Simulation summary

amorphous InGaZnO4 (cooled at 3 K/ps), Zn atom (bonded to 4 O; 3.62 Å from the defect) at an O vacancy (charge 0; the missing O was bonded to 2 Ga and 1 Zn; nearest metals Zn at 1.4 Å, Ga at 1.6 Å, Ga at 2.6 Å, Ga at 3.2 Å and Zn at 3.5 Å) by r2SCAN meta-GGA (remark: not checked against measurements; a learned potential made the glass; with the core hole its sign may differ) => initial-state chemical shift of the Zn 1s binding energy from its mean in the defect-free film -0.26 eV, Zn 1s binding energy shift in the initial-state approximation, relative to the same atom without the defect -0.10 eV